First-principles data

r2SCAN meta-GGA predicts that an La atom dissolved interstitially in amorphous W₃₉Si₂₃N₃₈ (largest-void insertion with ionic relaxation, mean of the per-site values) (remark: this method missed its lab check; a learned potential made the glass; the glass settled further at some sites; some hops end in hardly any well; an estimate, as the glass settled further at some sites; single hops understate the barrier to diffusion) has a solution energy at the easiest hop's saddle (against bulk La) of 1.51 eV. ωB97M-V/SMD//B3LYP-D4 predicts that the aqueous cleavage of the Ge-Ge bond of Ge(OH)-Ge at a corner of a ten-atom cage cut from germanium and capped with H, as on a (111) face (a cluster model of germanium) by F⁻ (3 additional explicit water molecules, 1 M etchant, direct pathway without adduct formation) (remark: this method missed its lab check) has a Gibbs energy of the reactant complex relative to the separated reactants (25 °C) of 26.5 kJ/mol, a Gibbs energy of the intermediate relative to the separated reactants (with the bond broken and a new group on the center, 25 °C) of 99.0 kJ/mol, a Gibbs energy of the second transition state relative to the separated reactants (H transfer, 25 °C) of 141.9 kJ/mol and a Gibbs energy of the product complex relative to the separated reactants (25 °C) of 62.5 kJ/mol. r2SCAN+rVV10 on rev-vdW-DF2 geometries predicts that an ordered monolayer of the sulfonic acid C18H38O3S (R-SO3H → RSO3* + H*, R = octadecyl, H* on a surface anion) on bare rutile SnO2(110) (2.33 molecules per nm², 1 per cell) (remark: not checked against measurements; sensitive to the slab's thickness) has a reaction energy per molecule (from the uncoated surface and the gas, negative if favourable) of -4.77 eV. r2SCAN ΔSCF on r2SCAN+rVV10 geometries gives an S atom (in SH; bonded to H, and to Al of the surface; accepting an H bond from O) of reacted H2S (split into SH (on Al) and H (on O)) on pristine α-Al₂O₃(11̄02) (surface coverage 0.82 nm⁻²) (remark: not checked against measurements; other products may be lower) a core-level S 2p3/2 binding-energy shift (relative to S bonded to 2 H in gaseous H2S) of -3.16 eV, an initial-state part of the S 2p3/2 shift (relative to S bonded to 2 H in gaseous H2S) of -1.32 eV and a final-state (screening) part of the S 2p3/2 shift (relative to S bonded to 2 H in gaseous H2S) of -1.84 eV. TASK gives carbon on the oxygen site near the interface of a-HfO₂ on a-InGa₃Zn₂O₈ (0.1 Å deep in a-HfO₂, measured from interface 1) (remark: one site in one model; a metastable level in HSE06; includes a wider rearrangement of the stack; its depth differs with its charge; the same calculation in HSE06 missed its lab check) a transition level above valence band of amorphous InGa3Zn2O8 (+3/+2) of 1.73 eV. HSE06 hybrid DFT predicts that Ca_W defect in a free-standing 2H-WS₂ monolayer (remark: a further charge may be stable; a charge is only barely stable) has a highest stable charge of 1 e and a lowest stable charge of -2 e. PBE0-D3(BJ)/SMD//B3LYP-D4 predicts that Si–Si bond scission by HF₂⁻ in water for the silicon model cluster Si(OH)₃–SiH₂F (extra explicit waters: 3, etchant: 1 M, mechanism: associative) (remark: this method missed its lab check; the change with temperature is unreliable) has a log10 of the Eyring rate per bond in s⁻¹ (80 °C, 1 mol/L of etchant) of 2.0. r2SCAN meta-GGA predicts that the F-C pair (Fᵢ–C_Ge) in Ge (Cs-symmetric defect with net charge +1, using measured cell parameters) has a bond length F-Ge (the shortest at the defect, 64-site cell, one k-point) of 1.876 Å, a mean distance from C to 2 Ge neighbours (for the defect's C, 64-site cell, one k-point) of 2.054 Å and a net spin moment of 0 μB. harmonic transition-state theory on r2SCAN+rVV10//rev-vdW-DF2 predicts that NH₃* → NH₂* + H* on Ru(101̄5) precovered with 0.6 cymene nm⁻² (1.69 nm² cell, cymene: p-cymene) (remark: the same calculation in rev-vdW-DF2 missed its lab check on clean surfaces' barriers; the barrier may be too high, as the path starts above the reactants' lowest state; the search may have missed a lower arrangement of the layer; any barrier to entering the layer is left out) has a log10 of the reaction probability per collision from the gas (300 °C, if the layer doesn't block it) of 0.0. HSE06 hybrid DFT gives an O vacancy with added 2 F near the interface of SiO2 on Si0.5Ge0.5(001) strained to Si (d_int = 0.3 Å (in Si₀.₅Ge₀.₅, from interface #1)) (remark: one site in one model; this method missed its lab check) an isotropic Ge-73 hyperfine coupling of the atom with the most spin (charge state +1) of -114.6 MHz. RPBE predicts that a single Hf adatom on Ir(111) (remark: the same calculation in r2SCAN+rVV10 missed its lab check on metal adatoms) has an adsorption energy from the free atom (negative if bound) of -7.113 eV. r2SCAN meta-GGA gives O interstitial near the amorphous Al₂O₃/amorphous InGa₃Zn₂O₈ interface (0.2 Å into the amorphous Al2O3 from interface 1, bonded to 1 Ga + 1 O at charge +1, bonded to 2 Ga + 1 Zn at charge -2, Fermi level at the VBM of amorphous InGa3Zn2O8, against O2 molecules) (remark: one site in one model; its depth differs with its charge; not checked against measurements) a formation energy (charge -1) of 2.01 eV and a formation energy (charge -2) of 3.04 eV. rev-vdW-DF2 predicts that atomic H adsorbed on Ni/Si-terminated NiSi(111) precovered with 5.2 CH3 per nm² (1.16 nm² cell) (remark: this method missed its lab check on clean surfaces) has a formation energy (against H2(g)) of 0.05 eV and a change in adsorption energy from the clean surface (positive if weaker) of 0.66 eV. HISS predicts that an O vacancy near the amorphous SiO₂/β-Ga₂O₃(2̄01) interface (interface 1, 1.0 Å deep in β-Ga₂O₃) (remark: one site in one model; a metastable level in HSE06; the same calculation in HSE06 missed its lab check) has a transition level above valence band of β-Ga2O3 (+1/0) of 2.97 eV. HSE06 hybrid DFT gives the vacancy-Si pair (V_B–Si_B) in c-BN (charge +1, spin 3/2, about Cs symmetry, nucleus: B with 4 N at 1.53 to 1.58 Å, 1.53 Å from the atom with the most spin) (remark: in a test radical the isotropic part was over 25% off the all-electron value) an isotropic ¹¹B hyperfine coupling a of -6.47 MHz and an axial ¹¹B hyperfine coupling b (A∥ = a + 2b) of 1.13 MHz. HSE06+D3(BJ) predicts that substitutional W on the Hf site near the interface of amorphous HfO₂ on monolayer WSe₂ (within a-HfO₂, 3.4 Å beyond interface 1, first shell of 6 O) (remark: one site in one model; this method missed its lab check; includes rebonding) has a vertical level above valence band of monolayer WSe2 (charge +2 to +1) of 1.69 eV, a relaxation energy after the vertical transition (charge +2 to +1) of 1.10 eV, a vertical level above valence band of monolayer WSe2 (charge +1 to +2) of -0.46 eV, a relaxation energy after the vertical transition (charge +1 to +2) of 1.06 eV and a mass-weighted displacement ΔQ between the charge states (+2/+1) of 17.9 amu^½ Å. PBEsol at r2SCAN's lattice predicts that the F-Mg pair (Fᵢ–Mg_Si) in 4H-SiC (4H polytype, charge -1, C1 but nearly Cs symmetry, local vibrational mode: the highest of 6 found about its light atoms, mainly a stretch of C-F) (remark: the structure changed as it relaxed; further local modes may be missing) has a harmonic wavenumber of 996 cm-1. r2SCAN on HSE06 geometries predicts that the Zn-Mg pair (Zn_Ga–Mg_Ga) in GaN (charge -1, spin 1/2, about C1 symmetry, nucleus: Ga with 4 N at 1.93 to 1.95 Å, 3.64 Å from the atom with the most spin) (remark: the isotropic part lacks core polarization; in a test radical the isotropic part was over 25% off the all-electron value) has an isotropic ⁶⁹Ga hyperfine coupling a of -27.9 MHz and an axial ⁶⁹Ga hyperfine coupling b (A∥ = a + 2b) of 0.52 MHz. r2SCAN with semicore states predicts that an O atom (bonded to 2 Ga at 1.78 to 1.79 Å) in amorphous indium-gallium oxide (1:5 In:Ga) (quenched structure 6, no defects) (remark: such values missed their lab check; a learned potential made the glass) has a quadrupole coupling C_Q of ¹⁷O of -4.87 MHz. r2SCAN meta-GGA gives the V_Si–He complex in CoSi₂ (space group Fm3̄m, no. 225) (He coordinated by 7 Si and 6 Co) a shortest He-Si distance of 2.35 Å, a shortest He-Co distance of 2.57 Å and a distance of He from the nearest ideal Si site (a vacated one) of 2.22 Å. HSE06 on r2SCAN geometries gives 4H-SiC (space group P6₃mc) in which Zn replaces 2.78% of the C atoms (1.3×10²¹ cm⁻³) (periodic neutral impurity centers of 3m symmetry, hexagonal site with a first shell of 4 Si, pristine r2SCAN lattice vectors, non-SOC calculation) (remark: not checked against measurements; another form is close in energy, and other methods may prefer it) a theoretical mean energy of the minority-spin Zn p level in the gap (above the valence band edge) of 1.51 eV, a theoretical bottom of the minority-spin Zn p level in the gap (above the valence band edge) of 1.44 eV, a theoretical top of the minority-spin Zn p level in the gap (above the valence band edge) of 1.53 eV, a filling of the minority-spin Zn p level in the gap of 100 % and a share on Zn of the minority-spin Zn p level in the gap of 28 %. DD-r2SCAN predicts that the H-vacancy pair (Hᵢ–V_Ga) in β-Ga₂O₃ (space group C2/m, no. 12) (Ga site with O coordination number 4 and average bond distance 1.84 Å, supercell moment 2 μB for charge 0, 1 μB for charge -1, metastable atomic arrangement for charge 0) (remark: one charge is never the lowest (negative U); the spin is unsure; the carrier changes its orbital on the way; the host also self-traps holes; from an extrapolated curve; such barriers missed their lab check, and real ones can be far lower) has a classical capture barrier from the configuration-coordinate curves (hole capture at charge -1) of 0.05 eV. LDA on rescaled PBEsol geometries predicts that the open ledge with line direction [11̄00] on the (0001)-oriented surface of Ti (space group P6₃/mmc, no. 194) (average of the two alternating single-layer steps on the unreconstructed stepped (112̄9) surface with 6.5 Å wide terraces) (remark: such dipoles came out smaller than the few measured ones) has a step dipole moment per period (positive if it lowers the work function) of 0.668 D. DFT (PBEsol) predicts that phosphorus diffusion along the coincidence-site-lattice interface between iridium (111) and nitrogen-terminated TiN(111) (surface cell ratio 16:13, misorientation 13.9°, ε1 = 0.8% and ε2 = 0.8% in TiN) (remark: the same calculation in r2SCAN missed its lab check; an idealized interface) has an energy of the substitutional P above the most stable state of P there of 0.12 eV, an energy of the pair of substitutional P and a vacancy on Ir sites above the most stable state of P there of 1.01 eV and an energy of the P interstitial or interstitialcy above the most stable state of P there of 0.00 eV. harmonic transition-state theory on r2SCAN+rVV10//rev-vdW-DF2 gives C₂H₂* dissociation to 2 CH* on CoAl(110) (mixed Al/Co termination) with an AlCl coverage of 4.4 nm⁻² (lateral cell area: 0.91 nm²) (remark: the same calculation in rev-vdW-DF2 missed its lab check on clean surfaces' barriers; the barrier may be too high, as the path starts above the reactants' lowest state; the slab's lower magnetic state isn't used) a log10 of the forward rate constant in s⁻¹ (200 °C) of -6.0, a log10 of the forward rate constant in s⁻¹ (300 °C) of -2.7, a log10 of the forward rate constant in s⁻¹ (400 °C) of -0.3 and a log10 of the backward rate constant in s⁻¹ (300 °C, per site at unit coverages) of 0.4. r2SCAN+rVV10 predicts that a shorted capacitor of tetragonal (P4mm) BaTiO3 (001) on SrO-ended SrRuO3(001) and under TiN(001) (17 cation planes thick, ending in TiO2, cubic perovskite SrRuO3 and rock-salt TiN strained to fit the film, abrupt single-domain model, polarized away from the top interface) (remark: not checked against measurements; the top electrode is strained by up to 6.1%) has an out-of-plane strain in the film's middle (relative to the bulk at the same in-plane lattice) of -0.1 %. r2SCAN+rVV10//rev-vdW-DF2 predicts that the reaction AlH(iPr-amd)* → Al(iPr-amd)* + H* on Al-terminated Ni2Al3(10-11) (iPr-amd: N,N'-diisopropylacetamidinate) (remark: this method puts whole depositions too far uphill) has a reaction energy (each species adsorbed separately) of 0.40 eV. r2SCAN meta-GGA gives an O atom (bonded to 2 In and 2 Zn; to 1 In and 2 Zn without the defect; 3.02 Å from the defect) at interstitial H (charge -1; as a hydroxyl; nearest metals In at 2.2 Å, In at 2.5 Å, Zn at 2.5 Å, In at 2.9 Å and Zn at 3.2 Å) in amorphous indium-zinc oxide (2:1 In:Zn) (remark: such values missed their lab check; a learned potential made the glass; it may ionize in a larger cell; metals trap two of the electrons, and in HSE06 such forms are almost never as stable as charge +1) a quadrupole coupling C_Q of ¹⁷O of -3.23 MHz and a field-gradient asymmetry η of 0.11. LAK on r2SCAN geometries predicts that an O atom (bonded to 4 Zn; 3.55 Å from the defect) at an O vacancy (charge 0; the missing O was bonded to 4 Zn; nearest metals Zn at 1.5 Å, Zn at 1.7 Å, Zn at 2.4 Å, Zn at 2.9 Å and Zn at 3.0 Å) in amorphous gallium-zinc oxide (1:5 Ga:Zn) (remark: such values missed their lab check; a learned potential made the glass; includes a lasting rearrangement of the glass) has a quadrupole coupling C_Q of ¹⁷O of -1.71 MHz. r2SCAN ΔSCF on HSE06 geometries predicts that a Si atom (bonded to 4 O at 1.60 to 1.64 Å; 3.1 Å from the defect's centre; 4.9 Å into the amorphous SiO2 from the interface) at an O vacancy (charge +2; 3.1 Å into the amorphous SiO2 from the interface) in a stack of amorphous Al₂O₃ on an amorphous SiO₂ substrate (remark: atoms' shifts narrowly missed their lab check; one small model of the interface; atoms move off their sites; the frozen core made Si's shifts 12% too large in test molecules; not converged with the cell's size) has a core-level Si 2p binding-energy shift (relative to the same atom without the defect) of 1.11 eV. r2SCAN+rVV10 on rescaled r2SCAN geometries predicts that the V_Mo–F complex in Mo₂C (space group Pbcn, no. 60) (remark: not checked against measurements) has a log10 of the vacancies per host atom needed to trap half of the F (100 °C) of -32.1, a log10 of the vacancies per host atom needed to trap half of the F (400 °C) of -17.7 and a log10 of the vacancies per host atom needed to trap half of the F (800 °C) of -11.1. r2SCAN+rVV10 gives ClF3 adsorbed on θ-TaN(0001), with a full layer of NH in the places of the next N (coverage 1.12 per nm², reacted: split into F2Cl (unbound) and HF (with H from the surface, unbound), 1 Cl-F bond opened) (remark: an idealized termination) a nonlocal dispersion term of the adsorption energy of -0.19 eV.